Computed values

At the LDA level, Hg3As2BrCl in P1, no. 1 shows a reciprocal of the direction-averaged inverse hole effective mass of 0.208 m_e, a frequency of the highest optical mode at Γ in the computed cell of 263.8 cm⁻¹ and a mixing enthalpy with respect to P-1 Hg3As2Cl2 and P-1 Hg3As2Br2 of 1.583 meV per atom. At the r²SCAN level, the cobalt platinum nickel silicide CoPt2NiSi2 in R3m, no. 160 (-0.75% biaxial strain in the (0001) plane) shows a lattice parameter a of 3.778 Å, a c-axis lattice parameter of 19.79 Å, a density ρ of 11.48 g/cm3, an average nearest-neighbor distance of 2.286 Å, a minimum first-shell coordination distance d_min of Ni of 2.249 Å and a d_max from Ni to its first coordination shell of 2.295 Å. According to r²SCAN, Pt3AuZn4 in P4/mmm has a 300 K lattice-scattering resistivity in the basal plane of 7.096 μΩ-cm, a c-axis ρe-ph at 300 K of 5.612 μΩ-cm, an electron-phonon coupling strength λ of 0.339 and an electron mean free path (EMFP) at 300 K of 22.31 nm. At the r2SCAN+D3(BJ) level, BiSb3Se6 in Pm, no. 6 shows a ΔHf of -0.31 eV atom⁻¹. According to MACE-MPA-0+D3(BJ) (machine-learned potential), Al4S4BrClI2 in P1, no. 1 has a min. optical phonon freq. at Γ (imag. as negative) of 26.65 cm⁻¹. According to PBEsol+DMFT, the tantalum niobium vanadium nitride Ta3NbV2N6 in P-6, no. 174 has a maximum dynamically screened moment of a d shell in the paramagnetic state of 0.161 μB, a largest instantaneous d-electron local moment of 1.705 μB and a quasiparticle mass enhancement of 1.206. At the PBEsol level, the beryllium zinc sulfide BeZn3S4 in P-4m2, no. 115 shows a bulk modulus B of 83 GPa. At the HSE06 level, the barium aluminum tantalum oxide Ba2AlTaO6 in Pmmm, no. 47 (on the lattice of Pb2AlTaO6) shows a computed energy gap of 2.18 eV.